Calculated properties

GaSe, Bi_{Se} defect in a sheet, sublattice concentration 1/18 by PBEsol (remark: doubtful) -> work function φ 5.44 eV
TiFePt2 (P4/mmm), neutral Pt vacancy, 32-atom cell, from the pure elements by PBEsol (remark: doubtful) -> ΔE_f 3.13 eV
Hf2CrRh (P4/mmm, No. 123) by PBEsol (remark: without LO-TO splitting) -> ω_max(Γ) 244 cm⁻¹
(11-20) NiAs-type ScTe surface, 18.2 Å thick film by r2SCAN-L -> mean density of states in a window of roughly ±0.2 eV centred on E_F 0.796 states/eV per atom
(001) VAlF5 surface (Immm, No. 71), 11.3 Å thick film by PBEsol+DMFT -> largest long-lived d-shell local moment in the paramagnetic state 2.982 Bohr magnetons, maximum instantaneous local moment of a d shell 3.008 Bohr magnetons
Li2MgSnS4 (Pc, No. 7) by r2SCAN -> mean atomic volume 22.2 Å³ per atom
TiPd14Sn (P4/mmm, No. 123) by r2SCAN+D3(BJ)-ATM -> mean density of states in a window of roughly ±0.4 eV centred on E_F 0.923 states/eV per atom
(101) Sc3Au2Cu surface (P4/mmm, No. 123), 6.3 Å thick film by r2SCAN+SOC (remark: doubtful: it includes the strain energy of another functional's geometry) -> surface energy σ 1.54 J/m2